Simulation summary

formula, space group, system, method, remark, result, measured
silicon dioxide, "I-43m, #217", -, DFT-r2SCAN, signs depend on the cell's orientation, piezoelectric strain constant d14 4.9 pC/N, -
Pb2NdAl3O8, "Pn-3m, #224", temperature: 300 K, DFT-r2SCAN, -, third-order anharmonic force in classically sampled thermal configurations as a percent of the harmonic force 15; percent 4-phonon contribution to τ⁻¹ of heat-carrying phonons 14; percentage of κ_lat carried by phonon coherences 53, -
ordered Ga0.5Al0.5Sb, "P-4m2, #115", valence-band holes, PBEsol on HSE06 bands+SOC, -, total density-of-states effective mass at 300 K 0.47 m_0; band-edge effective density of states at T = 300 K 0.81 ×10¹⁹ per cm³; calculated Seebeck coefficient S at 300 K and 1 × 10¹⁸ cm⁻³ 370 μV K⁻¹; modeled maximum power factor at 300 K 33 μW/(cm K²); electronic contribution to the dielectric constant 12.1; static relative permittivity 13.4, -
Ho2O3, Ia-3, -, DFT-r2SCAN, -, phonon cut-off frequency ν_max 615 cm-1; highest LO phonon frequency at Γ 613 cm-1; DOS-weighted average phonon frequency ωav 309 cm-1; Debye characteristic temperature from the first moment of the phonon spectrum 594 K; maximum phonon gap 53 cm-1; zero-point energy correction 57.5 meV per atom, "Debye temperature = 376.9 K (Mn2O3 type, polycrystal, 298 K, from elastic constants)"
NaBaBi, "P-62m, #189", -, r2SCAN and r2SCAN+rVV10, -, max. EO coefficient rij 3.41 pm/V; maximum electro-optic figure of merit n³r 98.8 pm/V; largest electro-optic n³r normalised to the permittivity along the field 5.90 pm/V, -
CoNi5, Cmmm, -, DFT-PBEsol, -, ρa(300 K) 1.9 μΩ cm; electrical resistivity along the b axis at 300 K 1.9 μΩ cm; electrical resistivity along the c axis at 300 K 1.9 μΩ cm, -
Ca3ZnO4, P4/mmm, -, DFT-r2SCAN, has imaginary modes, min. phonon freq. (imag. as negative) -170 cm-1; phonon cut-off frequency ν_max 667 cm-1; highest LO phonon frequency at Γ 667 cm-1, -
Ca4Ir6O19, "I23, #197", "Ca 2p core-level photoemission, reference: calcium, in space group 225", DFT-r2SCAN, -, binding energy with respect to EF 345.15 eV; ΔBE -1.05 eV; initial-state contribution to the core-level shift -3.06 eV; screening contribution to the core-level shift 2.00 eV, -
AgBiSCl2, "Cmcm, #63", conduction electrons, HSE06+SOC, -, "S (900 K, doping 1e+18 cm⁻³) -629 μV K⁻¹; S (900 K, doping 1e+19 cm⁻³) -431 μV K⁻¹; S (900 K, doping 1e+20 cm⁻³) -237 μV K⁻¹; S (900 K, doping 1e+21 cm⁻³) -75 μV K⁻¹", -
Na3TlO2, "Pnma, #62", conduction electrons, HSE06+SOC, -, "S (900 K, doping 1e+18 cm⁻³) -653 μV K⁻¹; S (900 K, doping 1e+19 cm⁻³) -455 μV K⁻¹; S (900 K, doping 1e+20 cm⁻³) -260 μV K⁻¹; S (900 K, doping 1e+21 cm⁻³) -91 μV K⁻¹", -
palladium bromide, "C2/c, #15", -, HSE06+SOC, -, intrinsic electrical conductivity in the most conductive direction divided by the relaxation time at 900 K 0.00016 ×10¹⁸ per Ω m s; second-largest eigenvalue of the σ/τ tensor at zero doping and 900 K 9.5e-05 ×10¹⁸ per Ω m s; undoped electrical conductivity over relaxation time along the third principal axis at 900 K 5.8e-05 ×10¹⁸ per Ω m s, -
RhSnSbO6, "P4_2nm, #102", temperature: 300 K, DFT-r2SCAN, -, lattice heat conductivity 34 W/m-K; lattice thermal conductivity κl in the absence of isotopic disorder 35 W/m-K; phonon thermal conductivity for a grain size of 100 nm 17 W/m-K; lattice component of thermal diffusivity 13 mm²/s; heat capacity at constant volume (Cv) 2.61 MJ/(m³ K); anharmonic phonon line width in % of frequency (heat-capacity-weighted average) 0.55, -
BaNiC2, "Amm2, #38", -, r2SCAN+SOC, "The undoped crystal's own electrons and holes change the coefficient by 10 μV/K or more up to 10¹⁸ per cm³ at 300 K, up to 10²⁰ at 600 K and up to 10²⁰ at 900 K, and the second set's often at heavier doping and lower temperature too. Those values, of which some even have their sign reversed, hang on the gap, and on giving electrons and holes the same relaxation time. r2SCAN usually makes a gap too narrow. HSE06 gives these bands a gap of 0.77 eV", intrinsic conductivity normalised by the relaxation time τ at 300 K 0.0045 ×10¹⁸ per Ω m s; intrinsic conductivity normalised by the relaxation time τ at 600 K 0.39 ×10¹⁸ per Ω m s; intrinsic conductivity normalised by the relaxation time τ at 900 K 2.2 ×10¹⁸ per Ω m s, -
Hf2Ag, "I4/mmm, #139", -, DFT-r2SCAN, -, plasma frequency along the a axis 3.8 eV; Drude plasma energy ħω_p in the c direction 3.4 eV, -
RhGeTe3, R-3, at 300 K, r2SCAN+rVV10, -, phonon frequency below which 50% of the heat is carried for a grain size of 100 nm 43 cm-1; phonon frequency below which 90% of the heat is carried for a grain size of 100 nm 83 cm-1, -
monoclinic copper germanium sulfide, -, -, DFT-r2SCAN, -, copper phonon band centre 119 cm-1; germanium phonon band centre 192 cm-1; sulfur phonon band centre 272 cm-1, -